Simulation summary

[PBEsol on r²SCAN+rVV10 geometries] a free-standing (110) film of 8 cation layers cut from monoclinic (P21/c) HfO2, with 1 H2O taken up on each face per 38 Å² cell (remark: not checked against measurements): energy relative to the bulk monoclinic (P21/c) phase and free H2O at 0 K = 214.1 meV per cation
[PBEsol on r²SCAN+rVV10 geometries] free-standing (101) slab of tetragonal (P42/nmc) Hf₀.₅Zr₀.₅O₂ with 5 cation layers, cations ordered in alternating Hf and Zr planes, 2 H₂O added to each face of the 45 Å² surface cell, Miller indices for a 3.6 × 3.6 × 5.2 Å cell (remark: not checked against measurements; it may have no barrier to the lower form; only metastable): energy relative to the bulk monoclinic (P21/c) phase and free H2O at 0 K = 180.8 meV per cation
[HSE06 on r²SCAN+rVV10 geometries] free-standing (110) slab of tetragonal (P42/nmc) ZrO₂ with 6 cation layers, indices for (a, b, c) = (3.6, 3.6, 5.2) Å, 4 H₂O(ads) per 26 Å² on each side (remark: not checked against measurements): energy relative to the bulk monoclinic (P21/c) phase and free H2O at 0 K = -116.4 meV per cation, energy of the crystal that it was cut from relative to the bulk monoclinic (P21/c) phase = 95.3 meV per cation